ThAuSn(0001) slab in P63mc, hexagonal by r2SCAN+rVV10 → E_surf 1.38 J m⁻²
CaScSi(001) slab in I4/mmm, tetragonal by DFT-r2SCAN → E_surf 0.57 J m⁻²
Cs2YbI2Cl2(112) slab in I4/mmm, tetragonal by r2SCAN+rVV10 (remark: may be polar) → E_surf 0.49 J m⁻²
hcp yttrium(10-10) slab by DFT-PBE → E_surf 0.97 J m⁻²